PBEsol on HSE06 geometries gives oxygen replacing arsenic complexed with an arsenic-on-gallium antisite in cubic gallium arsenide (S = 1/2 center, net charge 0, symmetry ~C3v) (remark: this charge is never the stable one; the cell is far too small for this state) a N↑ − N↓ summed over all As atoms of 0.46 electrons, a N↑ − N↓ summed over all Ga atoms of 0.50 electrons and a N↑ − N↓ summed over all O atoms of 0.04 electrons.